Simulation summary

According to BEEF-vdW, the (101) face of TaNb<sub>4</sub>Si<sub>3</sub> (I4/mcm, tetragonal) (9.0 Å film) has an electron work function of 4.20 eV.

According to hybrid DFT (HSE06), the (110) surface of Sc2FePt (P4/mmm) (11.2 Å film) has a calculated band gap of 0.00 eV.

At the hybrid DFT (HSE06) level, a neutral missing Si atom (VSi) (site 3 of 5) in Ge<sub>5</sub>Si<sub>7</sub> (P2, monoclinic) (48-atom cell, Ge-rich) (remark: doubtful: it includes the strain energy of another functional's geometry) shows an energy of formation of 3.78 eV.

According to PBEsol+DMFT, the (001) face of Ir<sub>8</sub>Rh<sub>2</sub>Co (C2/m, monoclinic) (11.6 Å film) has a largest persistent d-electron local moment in the paramagnet of 0.580 Bohr magnetons, a largest instantaneous d-shell moment m<sub>inst</sub> of 1.605 Bohr magnetons and a ratio of the quasiparticle effective mass to the band mass of 1.187.